First-principles data

Q: What does HSE06 on r²SCAN geometries give for SiGe (F-43m) with Ga on 3.7% of the Si sites (8.7×10²⁰ cm⁻³) (ordered alloy, periodic array of neutral dopants, at the undoped r2SCAN lattice, no spin-orbit coupling) (remark: not checked against measurements)?
A: The energy of the conduction valley at L relative to the band edge (undoped host) is 0.430 eV and the change on doping in the energy of the conduction valley at L relative to the band edge is 0.003 eV.

Q: What does PBEsol give for In-doped zinc-blende Al0.75Sc0.25N (4.17% of cations replaced) (stress-free, one quasi-random Al34Sc12In2N48 cell) (remark: not checked against measurements)?
A: The lattice constant a is 4.518 Å.

Task: estimate the LDA result for titanium-doped Hf0.5Zr0.5O2 in the polar Pca2_1 phase, Ti on 6.25% of cation sites ((111) film at +2% biaxial strain, one quasi-random Hf15Zr15Ti2O64 cell, single domain, axis 1 the long one and 3 along the polarization as counted from fluorite) (remark: not checked against measurements).
Answer: piezoelectric constant d33,f of a clamped film (along its normal) -0.43 pm/V

Q: What does transition-state theory on r²SCAN+rVV10 give for the etch step *NH2 + *NH → *N + NH3(g) (NH3 forming from NH2 and a neighbouring NH; once the site has reacted with 3 HF) on bare AlN(10-10) (0.93 nm² cell) (remark: not checked against measurements; the initial surface may have a lower form; the products lie above the transition state)?
A: The log10 of the rate constant of crossing the barrier in s⁻¹ (25 °C) is -37.0, the log10 of the rate constant of crossing the barrier in s⁻¹ (250 °C) is -15.3 and the log10 of the rate constant of crossing the barrier in s⁻¹ (600 °C) is -3.7.